First-principles data

| crystal | symmetry | theory | remark | formation energy referenced to the P-6m2 phases of NbN and NbC [meV/atom] |
|---|---|---|---|---|
| Nb4CN3 | Fmm2 | RPA@r²SCAN | - | -18.32 |
| Nb₄C₃N | Fmm2, no. 42 | optB86b-vdW | doubtful: it includes the strain energy of another functional's geometry | -16.70 |